[r²SCAN ΔSCF on r²SCAN+rVV10 geometries] Si(100)-(2×1) with the dangling bond of every dimer atom saturated by one Cl, surface Si atom (bonded to 3 Si, and to F of the adsorbate; 3.2 Å below the adsorbate-free surface's top heavy atom) beside reacted NF3 (split into N (on Si) and 3 × F (on Si)), areal coverage of 0.85 per square nanometer (remark: other products may be lower): Si 2p3/2 binding energy (referenced to the vacuum level of the adsorbate-free surface, calibrated to one measured line) = 106.11 eV, ΔEB(Si 2p3/2) relative to the substrate line = 1.19 eV, Si 2p3/2 BE shift from the substrate line (initial-state part only) = 0.86 eV, final-state relaxation term in BE(Si 2p3/2) − BE(substrate Si 2p3/2) = 0.33 eV
[r²SCAN ΔSCF on r²SCAN+rVV10 geometries] adsorbate-free β-Si3N4(0001), surface Si atom (bonded to 3 N, and to Cl of the adsorbate; 0.2 Å below the adsorbate-free surface's top heavy atom) beside reacted SiH2Cl2 (split into ClH2Si (on N and Si) and Cl (on Si)), areal coverage of 0.67 per square nanometer (remark: its lab check passed, but had no case like this; the surface is metastable, as it has a lower form; other products may be lower): Si 2p3/2 binding energy (referenced to the vacuum level of the adsorbate-free surface, calibrated to one measured line) = 107.96 eV, ΔEB(Si 2p3/2) relative to the substrate line = 1.15 eV, Si 2p3/2 BE shift from the substrate line (initial-state part only) = 1.11 eV, final-state relaxation term in BE(Si 2p3/2) − BE(substrate Si 2p3/2) = 0.04 eV
[HSE06 ΔSCF on r²SCAN+rVV10 geometries] α-cristobalite SiO2(101) surface with 4.9 Si-CH3 groups per nm², surface Si atom (bonded to 3 O, and to O of the adsorbate; 2.3 Å below the adsorbate-free surface's top heavy atom) beside reacted atomic O (turned into CH3O (with CH3 from the slab, on Si)), areal coverage of 0.61 per square nanometer (remark: its lab check passed, but had no case like this; other products may be lower): Si 2p3/2 binding energy (referenced to the vacuum level of the adsorbate-free surface, calibrated to one measured line) = 107.52 eV, ΔEB(Si 2p3/2) relative to the substrate line = 0.06 eV
[PBEsol ΔSCF on r²SCAN+rVV10 geometries] bare a-InGaZnO4, Si atom (bonded to 4 Cl, and to O of the surface) of intact adsorbed SiCl4, areal coverage of 0.86 per square nanometer (remark: its lab check passed, but had no case like this; one small patch, and a learned potential made the glass; at best metastable, as a reacted form is lower): Si 2p3/2 binding energy (referenced to the vacuum level of the adsorbate-free surface, calibrated to one measured line) = 108.99 eV
[r²SCAN ΔSCF on r²SCAN+rVV10 geometries] bare Pnma-NiSi(010) (shortest cell edge along b), surface Si atom (bonded to 4 Ni and Si, and to N of the adsorbate; 0.2 Å above the adsorbate-free surface's top heavy atom) beside intact adsorbed NH2, areal coverage of 0.89 per square nanometer (remark: its lab check passed, but had no case like this; the thin slab distorts; the surface is metastable, as it has a lower form): Si 2p3/2 core-electron binding energy (CEBE) from EF on a scale anchored to one measured line = 99.62 eV, ΔEB(Si 2p3/2) relative to the substrate line = 0.05 eV, Si 2p3/2 BE shift from the substrate line (initial-state part only) = -0.18 eV, final-state relaxation term in BE(Si 2p3/2) − BE(substrate Si 2p3/2) = 0.23 eV
[r²SCAN ΔSCF on r²SCAN+rVV10 geometries] clean Si-Co-Si trilayer-terminated CoSi2(111), surface Si atom (bonded to 3 Co and 2 Si, and to C of the adsorbate; level with the adsorbate-free surface's top heavy atom) beside intact adsorbed CF2, areal coverage of 0.91 per square nanometer (remark: its lab check passed, but had no case like this; at best metastable, as a reacted form is lower): Si 2p3/2 core-electron binding energy (CEBE) from EF on a scale anchored to one measured line = 98.91 eV, ΔEB(Si 2p3/2) relative to the substrate line = -0.48 eV, Si 2p3/2 BE shift from the substrate line (initial-state part only) = -0.43 eV, final-state relaxation term in BE(Si 2p3/2) − BE(substrate Si 2p3/2) = -0.05 eV
[r²SCAN ΔSCF on r²SCAN+rVV10 geometries] clean Ru(0001) surface, Si atom (bonded to 4 O) of intact adsorbed Si(OEt)4, areal coverage of 0.99 per square nanometer (remark: its lab check passed, but had no case like this; the hole is probably overscreened in this small cell): Si 2p3/2 core-electron binding energy (CEBE) from EF on a scale anchored to one measured line = 103.53 eV
[PBEsol ΔSCF on r²SCAN+rVV10 geometries] H/Si0.5Ge0.5(100)-(2×1) with two H per dimer, one on each atom, Si atom (in Cl2Si; bonded to 2 Cl, and to Si and Ge of the surface) of reacted SiCl2 (inserted into a surface Ge-Si bond), areal coverage of 0.82 per square nanometer (remark: its lab check passed, but had no case like this; one random arrangement of the alloy; other products may be lower): Si 2p3/2 binding energy (referenced to the vacuum level of the adsorbate-free surface, calibrated to one measured line) = 105.85 eV, ΔEB(Si 2p3/2) relative to the substrate line = 1.77 eV